{"compound": "ordered CuCl0.5I0.25Br0.25", "space_group": "I-4", "method": "GFN1-xTB (tight binding)", "elastic Debye temperature [K]": 201.5}
{"compound": "CuSn2V", "space_group": "P4/mmm", "method": "DFT (r2SCAN)", "remark": "not the ground state; doubtful", "density of states within about 0.2 eV of the Fermi level [states/eV per atom]": 0.791, "mean Fermi velocity [10⁵ m/s]": 4.364, "shear modulus (Hill average) [GPa]": 21.21, "Young's modulus (Hill average) [GPa]": 59.63, "elastic constant C11 [GPa]": 138.6, "elastic constant C12 [GPa]": 73.42}